1. Cd2Hg2Te5Zn (C2): r²SCAN+rVV10 formation energy from the elements -0.38 eV/atom
2. γ-GeSe4Sr2: DFT (r2SCAN) formation energy from the elements -1.51 eV/atom
3. K4O4Te (P-1): DFT (r2SCAN) formation energy from the elements -1.52 eV/atom
4. CsO12Se2V3 (P63): r²SCAN+U formation energy from the elements -1.89 eV/atom
5. In2O7V2 (Fd-3m): r²SCAN+U formation energy from the elements -2.16 eV/atom
6. BaO13Ti6 (P-1): r²SCANh formation energy from the elements -3.40 eV/atom
7. Cu2NaTe2 (P-3m1): r²SCAN+rVV10 formation energy from the elements -0.39 eV/atom
8. Y2InSn3 (Amm2): DFT (r2SCAN) formation energy from the elements -0.61 eV/atom
9. Ca3Cu6Zn2 (Im-3m): DFT (r2SCAN) formation energy from the elements -0.14 eV/atom
10. AgCd2InSe4 (Cm): r²SCAN+rVV10 formation energy from the elements -0.59 eV/atom
11. In2SbTi5 (I4/mmm): DFT (r2SCAN) formation energy from the elements -0.35 eV/atom
12. SiW2 (P-31m): DFT (r2SCAN) formation energy from the elements 0.59 eV/atom